DFT results

| Formula | Symmetry | System | Functional | Result |
|---|---|---|---|---|
| Sc₆GeS₃ | P2₁/m, monoclinic | - | r2SCAN meta-GGA | phonon-limited resistivity at 300 K along the best direction in r2SCAN, with any correction for spin-orbit coupling 130.58 μΩ cm |
| Mg2AlSbN4 | Pmn21 | - | HSE06 hybrid DFT | calculated band gap 3.09 eV |
| ordered CuGaSe₁.₅S₀.₅ | C2, monoclinic | gap: HSE06, wavelength: 589, thickness: 500 | r2SCAN+rVV10 | calculated Kane energy of the transition across the least direct gap 2.03 eV |
| MgCd2S3 | Cmc21 | (010) surface | r2SCAN+rVV10 | surface energy 0.60 J/m² |
| Co₇Al₃ | P4/mmm, tetragonal | (110) slab | r2SCAN meta-GGA | surface energy 2.28 J/m² |
| RbIn₃O₅ | Pnma, orthorhombic | - | r2SCANh | volume 15.1 Å³ per atom |
| Ti2GeO6 | P42/mnm | - | r2SCAN+U+rVV10 | density 4.87 g/cm³; energy above competing phases 25 meV/atom |
| WMo₂O₆ | P2₁/c, monoclinic | (011) slab | r2SCAN meta-GGA | surface energy 1.71 J/m² |
| ordered MgTe₀.₈S₀.₂ | I4̄m2, tetragonal | - | r2SCAN+rVV10 | largest coupling of a longitudinal thickness vibration 1.1 %; largest longitudinal piezoelectric strain coefficient 5.6 pC/N; largest longitudinal piezoelectric stress coefficient 0.22 C/m²; largest transverse coefficient e31,f of a clamped film 0.22 C/m²; largest longitudinal piezoelectric voltage coefficient 85.3 mV m/N; largest harvesting figure e31,f²/ε 0.7 GPa |
| ZnBe2Te3 | Cc | (33-1) surface | r2SCAN+rVV10 | surface energy 0.52 J/m² |
| Na4ZnTeO6 | C2 | - | HSE06 hybrid DFT | calculated least direct gap 4.11 eV |
| InSn₂S₄ | C2/m, monoclinic | (001) slab | r2SCAN+rVV10 | surface energy 0.21 J/m² |
| Sc2MgGe2 | P4/mbm | (201) surface | r2SCAN meta-GGA | surface energy 1.30 J/m² |
| Cu2SnTeS2 | Imm2 | - | r2SCAN meta-GGA | bulk modulus 64 GPa |
| Y₃AuAl₃ | Cmcm, orthorhombic | - | r2SCAN meta-GGA | net magnetic moment 0.00 μB per atom |
| Y3GaO6 | Cmc21 | - | r2SCAN meta-GGA | electronic permittivity 3.85 |